First-principles data

Calculations on a Zn atom (bonded to 4 O; 3.53 Å from the defect) at interstitial H (charge -1; as a hydroxyl; nearest metals Ga at 2.4 Å, In at 2.5 Å, Zn at 2.6 Å, In at 2.6 Å and Ga at 3.5 Å) in a-InGaZnO4 obtained at a quenching rate of 3 K ps⁻¹ with DFT-r2SCAN (remark: such values missed their lab check; a learned potential made the glass; metals trap two of the electrons, and in HSE06 such forms are almost never as stable as charge +1; includes a lasting rearrangement of the glass) yield a quadrupole coupling C_Q of ⁶⁷Zn of -24.6 MHz and a field-gradient asymmetry η of 0.13.